Calculated properties

According to HSEsol, In18GeSb6S35 (space group Pm) has a ΔE$_f$ of -0.53 eV/atom.

According to r2SCAN, Ti$_2$AuB$_3$ (space group P$\bar{3}$m1) has a ΔE$_f$ of -0.91 eV/atom.

According to r2SCAN, TlAl$_3$Mo$_3$O$_{11}$ (space group P6$_3$mc) has a ΔE$_f$ of -2.49 eV/atom.

At the r2SCAN level, CuIn$_4$Nb$_5$O$_{20}$ (space group P$\bar{1}$) shows a ΔE$_f$ of -2.37 eV/atom.

According to PBEsol, IrGaGe (space group R$\bar{3}$m) has a ΔE$_f$ of -0.29 eV/atom.

According to HSE06, Zn4PS2Cl (space group I-4) has a ΔE$_f$ of -0.80 eV/atom.

At the r2SCAN level, Sc$_3$NiPd$_2$ (space group P4/mmm) shows a ΔE$_f$ of -0.76 eV/atom.

At the r²SCAN+rVV10 level, Cr$_2$TiO$_8$ (space group C2/m) shows a ΔE$_f$ of -2.16 eV/atom.